First-principles data

* RuO₂/Ru(0001) with a disordered oxide layer carrying 3.8 OH per nm² (model native Ru oxide) vs a-SiO₂ (4.1 OH nm⁻²), initial uptake of dimethylbis(methylcyclopentadienyl)hafnium with no inhibitor, precursor pressure of 10 Pa: transition-state theory on r²SCAN+rVV10 (no better than guessing on published processes) (remark: this method missed its lab check on sticking probabilities; first steps on ideal surfaces, not a film's selectivity; one patch of a glass that a learned potential made; the slab has a lower form; this approach missed its lab check on selectivity; uptake on oxidised Ru may be too high) log10 of the uptake rate on oxidised Ru over that on SiO2 (150 °C) 0.7, log10 of the uptake rate on oxidised Ru over that on SiO2 (250 °C) 1.7, log10 of the uptake rate on oxidised Ru over that on SiO2 (350 °C) 2.4